Q: What does r2SCAN give for LaRhZn (space group Pnma)?
A: The shear modulus is 23 GPa and the Young's modulus E is 64 GPa.

Q: What does r2SCAN give for hexagonal Mg₃B₂ (space group P6₃/mmc, hexagonal)?
A: The shear modulus is 53 GPa and the Young's modulus E is 129 GPa.